Computed values

1. ScF3(100) surface at a six-coordinate site, reaction Sc* + pyridine(g) → Sc(py)* (py = pyridine) at a top Sc atom (originally bonded to 6 F), 1.62 nm² surface cell: ωB97M-V//r²SCAN+rVV10 (remark: not checked against measurements; a state may be metastable) ΔE_uptake of the ligand -1.48 eV
2. β-Si3N4(0001) (θ_F = 6.0 nm⁻², θ_NH = 6.0 nm⁻²), reaction Si* + F* + NH3(g) → Si(NH2)* + HF(g) at a top Si atom (originally bonded to 3 N and 1 F), 1.50 nm² surface cell: HSE06-D3(BJ)//r²SCAN+rVV10 (remark: not checked against measurements) ΔE_uptake of the ligand 0.82 eV
3. BaF2(111), reaction Ba(NH3)* + NH3(g) → Ba(NH3)2* at a top Ba atom (originally bonded to 7 F), 1.48 nm² cell: rev-vdW-DF2//r²SCAN+rVV10 (remark: not checked against measurements) ΔE_uptake of the ligand -0.32 eV
4. α-AlF3(01-12) at its fivefold site, reaction Al(CH3COO)* + F* + CH3COOH(g) → Al(CH3COO)2* + HF(g) at a top Al atom (originally bonded to 5 F), 1.92 nm² cell: RPBE//r²SCAN+rVV10 (remark: not checked against measurements; a state may be metastable) ΔE_uptake of the ligand 1.07 eV
5. bare rutile TiO2(110), reaction Ti(SCH3)3* + CH3SH(g) → Ti(SCH3)4* + H* (on O) at a top Ti atom (originally bonded to 5 O), 1.15 nm² cell: RPBE//r²SCAN+rVV10 (remark: not checked against measurements; a state may be metastable; sensitive to the slab's thickness) ΔE_uptake of the ligand 0.43 eV
6. amorphous SiO2 containing 1.4 free OH per nm², reaction Si(OiPr)2* + iPrOH(g) → Si(OiPr)3* + H* (on O) at a top Si atom (originally bonded to 4 O), 1.45 nm² surface cell: RPBE//r²SCAN+rVV10 (remark: not checked against measurements; a state may be metastable; another Si also takes a fifth neighbour, which the equation doesn't show; one patch of a glass that a learned potential made; the site is in a strained three-membered ring; the surface is metastable, as it has a lower form) ΔE_uptake of the ligand -0.06 eV
7. SnF4(001) surface, reaction Sn(CH3COO)3* + F* + CH3COOH(g) → Sn(CH3COO)4* + HF(g) at a top Sn atom (originally bonded to 6 F), 1.65 nm² surface cell: HSE06-D3(BJ)//r²SCAN+rVV10 (remark: not checked against measurements) ΔE_uptake of the ligand -0.20 eV
8. bare (100) facet of CoO, reaction CoCl2* + PMe3(g) → CoCl2(PMe3)* at a top Co atom (originally bonded to 5 O), 1.42 nm² surface cell: RPBE//r²SCAN+rVV10 (remark: not checked against measurements; includes a rearrangement of the surface) ΔE_uptake of the ligand -0.45 eV